Simulation summary

| compound | case | functional | remark | result |
|---|---|---|---|---|
| perovskite SrTiO3 with 3 Ba for Sr in 4 formula units | lowest arrangement found, (001) film at -1% biaxial strain, space group Pm, pseudocubic axes a ≤ b, single domain at 0 K and fixed strain | PBEsol | the same calculation in r2SCAN+rVV10 missed its lab check; functionals give different space groups; for one orientation of the dopants; the cell is polar, so this may be a frozen ferroelectric's response; omits the quantum motion that keeps real SrTiO3 non-polar | mean static permittivity 305; static permittivity normal to the film 38.0; static permittivity along a 438; static permittivity along b 438; static permittivity along c 38.0 |
| monoclinic (P21/c) ZrO2 with Gd on 6.25% of the cation sites and compensating vacancies on 1.56% of the O sites | stress-free, one quasi-random Zr30Gd2O63 cell | LDA | - | mean static permittivity (at fixed strain) 19.1; lowest principal static permittivity (at fixed strain) 16.1; middle principal static permittivity (at fixed strain) 19.7; highest principal static permittivity (at fixed strain) 21.6 |
| monoclinic HfO$_{2}$ (P21/c) alloyed with Ce at 6.25% of the metal sites | stress-free, Hf$_{30}$Ce$_{2}$O$_{64}$ SQS supercell, one configuration | HSE06 | - | mean static permittivity (at fixed strain) 17.8; lowest principal static permittivity (at fixed strain) 15.2; middle principal static permittivity (at fixed strain) 18.2; highest principal static permittivity (at fixed strain) 20.0 |
| Sr$_{3}$Ti$_{2}$O$_{7}$:K,Ta (RP structure, 2 K_Sr and 2 Ta_Ti per 2 f.u.) | lowest arrangement found, stress-free, space group C2, the ideal Ruddlesden-Popper cell's axes a ≤ b, single domain at 0 K and fixed strain | LDA | the same calculation in r2SCAN+rVV10 missed its lab check; a very soft mode makes the permittivity uncertain along one axis | mean static permittivity 68.3; static permittivity along a 94.9; static permittivity along b 95.3; static permittivity along c 14.8 |
| O-deficient monoclinic Hf$_{0.5}$Zr$_{0.5}$O$_{2}$ (P21/c) with 1.56% of O sites vacant and uncompensated | stress-free, Hf$_{16}$Zr$_{16}$O$_{63}$ SQS supercell, one configuration | r²SCAN+rVV10 | not checked against measurements | mean static permittivity (at fixed strain) 18.5; mean optical permittivity 4.91; lowest principal static permittivity (at fixed strain) 15.0; middle principal static permittivity (at fixed strain) 19.4; highest principal static permittivity (at fixed strain) 21.2 |
| Pca2₁ Hf$_{0.5}$Zr$_{0.5}$O$_{2}$ with 6.25% Lu on cation sites, compensated by vacancies on 1.56% of O sites | (111) film, ε$_{xx}$ = ε$_{yy}$ = +2%, single SQS cell (Hf$_{15}$Zr$_{15}$Lu$_{2}$O$_{63}$) | r²SCAN+rVV10 | not checked against measurements | mean static permittivity (at fixed strain) 25.7; static permittivity normal to the film (at fixed strain) 24.1; mean optical permittivity 4.81; static permittivity along the long axis a (at fixed strain) 21.0; static permittivity along b (at fixed strain) 26.9; static permittivity along the polar axis c (at fixed strain) 29.1 |
| MgO with the sodium chloride structure | (001) film clamped to the lattice of TiN, space group I4/mmm, pseudocubic axes a ≤ b, single domain at 0 K and fixed strain | LDA | not checked against measurements; functionals give different space groups; r2SCAN+rVV10 misses the rise in permittivity seen in real (Be,Mg)O films | mean static permittivity 9.53; static permittivity normal to the film 9.17; static permittivity along a 9.71; static permittivity along b 9.71; static permittivity along c 9.17 |
| Sc-Nb co-doped m-ZrO$_{2}$ (P21/c), 3.12 cat% Sc and 3.12 cat% Nb | stress-free, Zr$_{30}$ScNbO$_{64}$ SQS supercell, one configuration | r2SCAN | - | mean static permittivity (at fixed strain) 20.4; lowest principal static permittivity (at fixed strain) 16.7; middle principal static permittivity (at fixed strain) 21.4; highest principal static permittivity (at fixed strain) 23.2 |
| Hf$_{0.5}$Zr$_{0.5}$O$_{2}$:Gd,Ga (P21/c monoclinic), Gd on 6.25% and Ga on 6.25% of cation sites, compensating vacancies on 3.12% of O sites | stress-free, Hf$_{14}$Zr$_{14}$Gd$_{2}$Ga$_{2}$O$_{62}$ SQS supercell, one configuration | r2SCAN | - | mean static permittivity (at fixed strain) 19.4; lowest principal static permittivity (at fixed strain) 16.4; middle principal static permittivity (at fixed strain) 20.4; highest principal static permittivity (at fixed strain) 21.3 |
| Pca21-phase ZrO$_{2}$ in which Ge fills adjacent cation planes normal to a in turn, on 12.5% of the cation sites | no applied stress or strain, modeled with a Zr$_{28}$Ge$_{4}$O$_{64}$ cell | HSE06 | - | mean static permittivity (at fixed strain) 24.7; static permittivity along the long axis a (at fixed strain) 19.9; static permittivity along b (at fixed strain) 25.9; static permittivity along the polar axis c (at fixed strain) 28.3 |
| MgO in the rock-salt structure with Ba occupying 4 of the 16 Mg sites in the cell | single SQS realization, relaxed to zero stress then held at constant strain, P1 symmetry, a ≤ b ≤ c in the pseudocubic frame, monodomain state at 0 K | PBEsol | the same calculation in r2SCAN+rVV10 missed its lab check; the rock-salt cell is probably only metastable; the rock-salt cell is partly reconstructed; r2SCAN+rVV10 misses the rise in permittivity seen in real (Be,Mg)O films | mean static permittivity 15.7; static permittivity along a 17.1; static permittivity along b 13.8; static permittivity along c 16.2 |
| La-doped, O-deficient tetragonal HfO$_{2}$ (P42/nmc) with La on 6.25% of cation sites and compensating vacancies on 1.56% of O sites | lattice-matched to the polar phase's (111) plane under -1% biaxial strain, own minimum-energy orientation, cation disorder from a single Hf$_{30}$La$_{2}$O$_{63}$ SQS | r²SCAN+rVV10 | this method missed its lab check; the tetragonal cell is distorted, and is tetragonal only on average | mean static permittivity (at fixed strain) 30.7; static permittivity normal to the film (at fixed strain, with its fourfold axis at about 55° to the film's normal) 34.0; lowest principal static permittivity (at fixed strain) 23.4; middle principal static permittivity (at fixed strain) 29.9; highest principal static permittivity (at fixed strain) 38.6 |